Computed values

## WTi4C5 (R-3m)
PBE results
lattice constant a: 3.065 Å
lattice constant c: 37.73 Å
density: 7.068 g/cm³
mean distance to the nearest neighbour: 2.163 Å
shortest distance from Ti to its first shell of neighbours: 2.155 Å
longest distance from Ti to its first shell of neighbours: 2.184 Å